Simulation summary

With r2SCAN+rVV10 with HSE06 band edges, we obtain for Be-site Li (LiBe) in tetragonal CdBeTe2 (#122) a (0/1-) level relative to the valence band maximum of 0.09 eV and a (0/1-) level's depth below the conduction band minimum of 2.64 eV.
Calculations on the (101) surface of LaRu2Si2 (I4/mmm) (ending in Si over Ru) with r2SCAN yield a mean of the two principal surface stresses (tension positive) of 1.4 N/m.